DFT results

With PBE, we obtain for HoB2C2 (P4/mbm) a calculated density of 6.93 g/cm^3, a ΔE vs. competing phases of -11 meV/atom and a density of states at the Fermi level of 0.18 per eV per atom.
With r2SCAN, we obtain for Li3ScO3 (R-3c) a calculated density of 2.73 g/cm^3, a ΔE vs. competing phases of 146 meV/atom and an atomisation energy per atom of 5.03 eV/atom.